Y3RhPd2Sn3 in P-62m by r2SCAN meta-GGA -> bulk modulus 107 GPa
SrPd<sub>11</sub>Si in C2/m by r2SCAN meta-GGA -> plasma frequency 3.11 eV, rms Fermi velocity 2.60 ×10⁵ m/s, resistivity times mean free path 15.4 ×10⁻¹⁶ Ω m², lowest plasma frequency 2.59 eV, highest plasma frequency 3.41 eV, resistivity times mean free path along best axis 13.5 ×10⁻¹⁶ Ω m²
Ce<sub>3</sub>Ni<sub>6</sub>Si<sub>2</sub> in Im-3m by r2SCAN meta-GGA -> interband ε2 (3 eV) 15, interband ε2 (5 eV) 7.3
SrMnZr<sub>2</sub>N<sub>4</sub> in Cmcm by r2SCAN meta-GGA -> energy of formation -1.45 eV per atom
RhSnTe<sub>4</sub> in C2/m by r2SCAN+rVV10 -> states at Fermi level with spin-orbit coupling 0.40 per eV per atom
Zr<sub>2</sub>ON<sub>2</sub> in P1 by r2SCAN meta-GGA -> elastic constant (C24) 1.5 GPa, elastic constant (C25) 3.2 GPa, elastic constant (C26) -6.4 GPa, elastic constant (C34) 2.8 GPa, elastic constant (C35) 1.5 GPa, elastic constant (C36) 9.2 GPa
Sc<sub>5</sub>AgIn<sub>4</sub> in P4/mmm by r2SCAN meta-GGA -> mean Bader charge (Sc) 1.33 e, mean Bader charge (Ag) -1.44 e, mean Bader charge (In) -1.30 e
BaMgRu2O8 in P-3 by r2SCAN meta-GGA -> elastic constant (C15) 1.0 GPa